tetragonal GdAg2Si2 (space group I4/mmm, no. 139)
functional: DFT-r2SCAN
Gd 5d projected DOS at the Fermi level (states/eV per Gd atom): 0.37
Gd 4f projected DOS at the Fermi level (states/eV per Gd atom): 0.039
Ag 4d projected DOS at the Fermi level (states/eV per Ag atom): 0.044
Si 3p projected DOS at the Fermi level (states/eV per Si atom): 0.19